Calculated properties

According to HSE06 hybrid DFT, ScTaO4 (space group Cmmm) has a calculated E$_{g}$ of 4.1 eV.

According to DFT (PBE), rhombohedral InSe has a calculated E$_{g}$ of 0.3 eV. Experimentally, InSe (R3m) has a band gap of 1.32 eV (rhombohedral, indirect).